Compound; Symmetry; Case; Method; Result
wurtzite AlN; P63mc; Pt on Al's site, charge +1, spin 1, about C3v symmetry; HSE06; "combined contribution of all aluminum atoms to the net spin magnetisation 0.10 electrons; combined contribution of all nitrogen atoms to the net spin magnetisation 1.00 electrons; combined contribution of all platinum atoms to the net spin magnetisation 0.90 electrons"
alpha-Al2O3; R-3c; C on O's site next to Ga on Al's site, charge 0, spin 1, about C1 symmetry; DD-PBE0 on HSE06 geometries; "combined contribution of all aluminum atoms to the net spin magnetisation 0.17 electrons; combined contribution of all carbon atoms to the net spin magnetisation 1.44 electrons; combined contribution of all gallium atoms to the net spin magnetisation 0.02 electrons; combined contribution of all oxygen atoms to the net spin magnetisation 0.36 electrons"